DFT results

Q: What does r²SCAN+rVV10 give for the (403) surface of InBF4 (Pnma)?
A: The surface energy σ is 0.20 J/m².

Task: estimate the r2SCAN result for a (103)-oriented Ni2TbGe2 surface (I4/mmm) (spin-restricted).
Answer: surface energy σ 1.22 J/m²

Q: What does r2SCAN give for a (110)-oriented magnesium bismuthide surface (Ia-3)?
A: The surface energy σ is 0.44 J/m².

Q: What does r2SCAN give for a (021)-oriented Co5Fe2Ge surface (Pbam) (remark: perhaps lowered by a distortion)?
A: The surface energy σ is 2.24 J/m².

Task: estimate the r²SCAN+rVV10 result for a (111)-oriented Bi8Ni3Y4 surface (P-42m) (spin-restricted).
Answer: surface energy σ 0.90 J/m²

Q: What does r2SCAN give for the (101) surface of Ir3Zn (Imm2)?
A: The surface energy σ is 2.24 J/m².

Q: What does r²SCAN+rVV10 give for the (12-30) surface of RbMo3Te3 (P63/m)?
A: The surface energy σ is 0.33 J/m².

Q: What does r2SCAN give for a (110)-oriented Ga4Ni3Li surface (Im-3m) (spin-restricted)?
A: The surface energy σ is 0.90 J/m².

Q: What does r2SCAN give for a (11-2)-oriented Zn16TiGe15As8P24 surface (P1)?
A: The surface energy σ is 0.89 J/m².

Q: What does r2SCAN give for a (105)-oriented Cr5B3 surface (I4/mcm) (spin-restricted)?
A: The surface energy σ is 3.88 J/m².

Task: estimate the PBEsol result for a (100)-oriented Ir5TiSc2B2 surface (P4/mbm).
Answer: surface energy σ 2.75 J/m²

Q: What does r2SCAN give for the (10-13) surface of wurtsalt ZnZrN2 (P3m1) (remark: may be polar)?
A: The surface energy σ is 1.64 J/m².

Q: What does PBEsol give for a (001)-oriented InHf3N surface (Cmcm)?
A: The surface energy σ is 1.94 J/m².

Task: estimate the r2SCAN result for a (110)-oriented Cu2Ti4O surface (Fd-3m).
Answer: surface energy σ 2.18 J/m²

Q: What does r2SCAN give for a (211)-oriented Be4Ti surface (I4/mmm)?
A: The surface energy σ is 2.40 J/m².

Q: What does r2SCAN give for a (10-14)-oriented AlFe4Si3 surface (R3)?
A: The surface energy σ is 2.17 J/m².

Task: estimate the r²SCAN+rVV10 result for a (110)-oriented NbZr3O surface (Pm-3m).
Answer: surface energy σ 2.17 J/m²

Q: What does r2SCAN give for the (10-12) surface of Re2B3 (P63/mmc)?
A: The surface energy σ is 3.77 J/m².

Task: estimate the r²SCAN+U+rVV10 result for a (201)-oriented calcium ferrite surface (Pnma).
Answer: surface energy σ 1.62 J/m²

Task: estimate the r2SCAN result for a (20-21)-oriented magnesium boron nitride surface (P63/mmc) (remark: may be polar).
Answer: surface energy σ 1.37 J/m²

Task: estimate the r2SCAN result for a (106)-oriented Cu3FeTi8 surface (P4/mmm) (spin-restricted).
Answer: surface energy σ 2.15 J/m²

Q: What does r²SCAN+rVV10 give for a (131)-oriented Ag2S3 surface (Fdd2)?
A: The surface energy σ is 0.39 J/m².

Task: estimate the r2SCAN result for a (110)-oriented neodymium orthoantimonate surface (C2/c).
Answer: surface energy σ 1.14 J/m²

Q: What does r2SCAN give for a (10-11)-oriented AlGaAsP surface (R3m) (remark: may be polar)?
A: The surface energy σ is 1.10 J/m².